- titanium tantalum selenide (TiTaSe) [P4/nmm]: r²SCAN+rVV10 V$_{zz}$ at the Ti nucleus 0.39 ×10²¹ V/m², EFG asymmetry parameter η at the Ti site 0.00, magnitude of C$_Q$(Ti) 2.32 MHz, Ti NQR frequency ν$_{NQR}$ (highest line) 0.498 MHz, V$_{zz}$ at the Ta nucleus 15.4 ×10²¹ V/m², EFG asymmetry parameter η at the Ta site 0.00
- Hf$_2$Zr$_4$C$_3$S$_3$ [C2/c]: r²SCAN V$_{zz}$ at the Hf nucleus 3.43 ×10²¹ V/m², EFG asymmetry parameter η at the Hf site 0.19, magnitude of C$_Q$(Hf) 279 MHz, Hf NQR frequency ν$_{NQR}$ (highest line) 59.7 MHz